Simulation summary

aqueous equilibrium [WO3(OH)]⁻ + C2H4O2 + H2O ⇌ [WO2(C2H3O2)(OH)2(H2O)]⁻, ligand, in any protonation state: acetate
functional: ωB97M-V/SMD//B3LYP-D4 with 12 explicit outer waters
remark: not checked against measurements, and ωB97M-V/SMD's mean absolute error on binding constants is 1.8 log units
common logarithm of the reaction equilibrium constant at 25 °C: 3.0
Δ_rG⦵(25 °C): -17.2 kJ mol⁻¹